Simulation summary

Mg/Ta-substituted BaZrO3 in the perovskite structure (1 Zr-site Mg and 2 Zr-site Ta per 8 f.u.), zero-stress geometry in P4/mmm, lowest-energy atomic arrangement found, axes chosen so that a_pc ≤ b_pc ≤ c_pc / r2SCAN+rVV10 (remark: this method missed its lab check; its symmetry isn't settled) / soft-mode frequency ω_s in the a direction: 113 1/cm / soft-mode wavenumber along b: 108 1/cm / polar soft-mode frequency ω_SM along c: 108 1/cm / soft-mode fraction of the ionic dielectric tensor component ε_ion,aa: 0.28 / soft-mode dielectric strength normalised to the sum over all polar phonons (E ∥ b): 0.17 / Δε_soft/ε_ion along c: 0.17
TiO2:Ga,Mo (rutile, 2 Ga_Ti + 1 Mo_Ti in 16 f.u.), lowest-energy config. found, stress = 0, SG Cm, ideal rutile axes, a ≤ b / r2SCAN+rVV10 (remark: this method missed its lab check; functionals disagree on whether it's polar; the cell is polar, so this may be a frozen ferroelectric's response; undoped rutile TiO2 comes out much too soft) / soft-mode frequency ω_s in the a direction: 61 1/cm / soft-mode wavenumber along b: 61 1/cm / polar soft-mode frequency ω_SM along c: 66 1/cm / soft-mode fraction of the ionic dielectric tensor component ε_ion,aa: 0.18 / soft-mode dielectric strength normalised to the sum over all polar phonons (E ∥ b): 0.18 / Δε_soft/ε_ion along c: 0.32